{"compound": "spinel CdAl₂S₄", "system": "As substituting for S (As_S), with 6.25% arsenic", "method": "LDA", "remark": "doubtful", "total spin magnetic moment of the cell [μB]": 0.333, "largest atomic spin magnetic moment [μB]": 0.185}
{"compound": "trigonal Pt1 S2 Se2 Sn1", "space_group": "No. 156", "system": "neutral Sn-on-S antisite defect (Sn_S) (site 1 of 2), cell size N_atoms = 24", "method": "PBE+D3(BJ)", "remark": "doubtful: the moment doesn't fit the electron count, so bands are partly filled on this k-mesh", "total spin magnetic moment of the cell [μB]": 0.543, "largest atomic spin magnetic moment [μB]": 0.039}
{"compound": "nitratine (NaNO₃)", "space_group": "No. 167", "system": "Hg substituting for Na (Hg_Na), 1 out of 8", "method": "PBE+D3", "total spin magnetic moment of the cell [μB]": 1, "largest atomic spin magnetic moment [μB]": 0.436}
{"compound": "monoclinic Mn1 Mo1 O4", "space_group": "No. 13", "system": "Nb substituting for Mo (Nb_Mo), 1 out of 4", "method": "LDA", "remark": "not the ground state; doubtful: the moment doesn't fit the electron count, so bands are partly filled on this k-mesh", "total spin magnetic moment of the cell [μB]": 10.3, "largest atomic spin magnetic moment [μB]": 2.135}